{"formula": "aminated m-HfO₂(001) (3.8 μ-NH₂ and 3.8 μ-OH per nm²)", "case": "reaction N-H* + MoO2Cl2 → N-MoO2Cl* + HCl, 1.06 nm² supercell", "xc": "HSE06-D3(BJ)//r2SCAN+rVV10", "remark": "not checked against measurements; the slab has a lower form", "reaction energy (from the separated reactants to the adsorbed products) [eV]": -1.31, "reaction energy (from the separated reactants to the separated products) [eV]": -0.72, "desorption energy of the gaseous product [eV]": 0.60}